## Bi2 La1 Rh2 in P2₁/m, (001) slab, terminated by La over Bi
r²SCAN results
work function: 2.20 eV

## B6 Co21 Ge2 in Fm3̄m, (100) slab, terminated by half a plane of Ge over B
r²SCAN results
work function: 4.60 eV

## C15 HfFe2 in Fd-3m, (110) surface, ending in HfFe over Fe
r²SCAN results
work function: 3.85 eV

## Ge1 S3 Sc4 in I4/mmm, (001) slab, terminated by Sc₂GeS over Sc₂S₂
r²SCAN results
work function: 3.80 eV